First-principles data

HSE06 on r2SCAN+rVV10 geometries gives an isolated slab with 6 metal-atom layers built from bulk P42/nmc HfO₂ in the (110) orientation (indexed on a 3.6 × 3.6 × 5.2 Å cell, with 1 NH3 taken up on each face per 26 Å² cell) (remark: not checked against measurements) a parent bulk phase energy with the monoclinic (P21/c) bulk set to zero of 154.7 meV per cation.

HSE06 on r2SCAN+rVV10 geometries predicts that a free-standing ZrO₂ slab (parent phase: polar orthorhombic Pca21, orientation: (100), cation layers: 8) (polar axis c, in-plane lattice relaxed, with areas as cut, bare) (remark: not checked against measurements) has a parent bulk phase energy with the monoclinic (P21/c) bulk set to zero of 62.7 meV per cation.

r2SCAN+rVV10 predicts that a free-standing (112) film of 8 cation layers cut from tetragonal (P42/nmc) Hf0.5Zr0.5O2 (indexed on a 3.6 × 3.6 × 5.2 Å cell, Hf and Zr in alternate planes, with 1 HF taken up on each face per 37 Å² cell) (remark: not checked against measurements) has a parent bulk phase energy with the monoclinic (P21/c) bulk set to zero of 94.9 meV per cation.